First-principles data

According to rev-vdW-DF2, AcI2 (I4/mmm) has a formation energy of -1.43 eV per atom.
According to DFT-HSE06, ZnBeTe2 (Pna21) has a formation energy of -0.55 eV per atom.
According to DFT-r2SCAN, Ti3Nb4WC8 (I4/mmm) has a formation energy of -0.70 eV per atom.
At the r²SCAN+rVV10 level, LuPt2CdBi2 (I-42d) shows a formation energy of -0.66 eV per atom.
At the DFT-r2SCAN level, Sc2GaC (P63/mmc) shows a formation energy of -0.62 eV per atom.
According to DFT-r2SCAN, BiZnO3 (R3) has a formation energy of -1.20 eV per atom.
At the DFT-r2SCAN level, LiCuSb (P63mc) shows a formation energy of -0.31 eV per atom.
At the r²SCANh level, HgTiO3 (R-3) shows a formation energy of -2.12 eV per atom.